Computed values

crystal	system	theory	remark	O 1s binding energy (referenced to the vacuum level of the adsorbate-free surface, calibrated to one measured line) [eV]	O 1s binding energy shift relative to the substrate peak [eV]	initial-state contribution to the substrate-referenced oxygen 1s binding-energy shift [eV]	final-state relaxation term in BE(O 1s) − BE(substrate O 1s) [eV]
clean monoclinic HfO2(-111) slab	surface O atom (bonded to 2 Hf, and to Ta of the adsorbate; 0.2 Å above the adsorbate-free surface's top heavy atom) beside the adsorbed product of the step Ta(NMe2)5 → Ta(NMe2)4* + NMe2*, coverage 0.76 per nm²	r²SCAN ΔSCF on r²SCAN+rVV10 geometries	its lab check passed, but had no case like this; the product may have lower forms	535.48	0.00	0.16	-0.16